TiF4 + BCl3 → TiClF3 + BCl2F TS (ligand exchange, gas phase), singlet path
functional: ωB97X-D3(BJ)
length of the developing boron–fluorine bond: 1.91 angstrom
Mayer bond order of the incipient B···F bond: 0.32

free pair of neutral chromium and copper atoms, lowest electronic state found, head-on collision, by centre-of-mass energy
functional: scalar-relativistic r2SCAN
remark: not checked against measurements
r_min at 1000 eV: 0.520 angstrom
r_min at 3000 eV: 0.3647 angstrom